Calculated properties

Compound & Space group & Case & Method & Remark & Highest optical phonon frequency at Γ [cm-1] \\
\hline
InZnZrHf & I4/mmm, no. 139 & at 10 GPa & PET-MAD-S 1.6 (machine-learned potential) & without LO-TO splitting & 235 \\
BeZnGe2Sb4 & I-4 & - & SevenNet-l3i5 (machine-learned potential) & without LO-TO splitting & 378 \\
RuTi2Zr & P4mm, no. 99 & - & HSE06 & without LO-TO splitting & 287 \\
Ti4NO & P2/m, no. 10 & on the lattice of Ti4CO & r2SCAN & without LO-TO splitting & 549 \\
Cu7Si & Fm-3m, no. 225 & +1% uniaxial strain along [110] & PBEsol & without LO-TO splitting & 288 \\
Nb2AuC & R-3m & +1.5% biaxial strain in the (10-10) plane, other dimensions held & r2SCAN & without LO-TO splitting & 627 \\
NiIrW2 & Pmm2, no. 25 & +3% uniaxial strain along [100] & r2SCAN & without LO-TO splitting & 226 \\
Ir7In & Fm-3m & - & vdW-DF-cx & without LO-TO splitting & 244 \\
RhAgSrH6 & F-43m, no. 216 & on the lattice of CaAgRhH6 & r2SCAN & without LO-TO splitting & 1958 \\
IrNbTa2 & Fm-3m, no. 225 & - & HSE06 & without LO-TO splitting & 246 \\
BiPbAu & F-43m, no. 216 & on the lattice of AuSnBi & HSE06 & without LO-TO splitting & 93 \\
In4GaPAs4 & Imm2 & -2.4% uniaxial strain along [010] & r2SCAN & without LO-TO splitting & 325 \\